{"compound": "MgF2", "space_group": "Pa-3", "experiment": "MgF2 (P42/mnm): band gap 12.2 eV", "method": "PBEsol", "calculated E_gap [eV]": 6.85}
{"compound": "tetragonal RhNiMg2", "space_group": "P4/mmm, tetragonal", "method": "HSE06", "Debye temperature ΘD from the average sound velocity [K]": 437.2}
{"compound": "cubic C3S (Ca3SiO5)", "space_group": "P-43m, cubic", "method": "HSE06", "calculated Eg^dir [eV]": 4.926}
{"compound": "Sc3S2", "space_group": "R-3m", "method": "LDA", "lowest optical-branch frequency at the BZ center (negative for an imaginary mode) [cm⁻¹]": 137.0}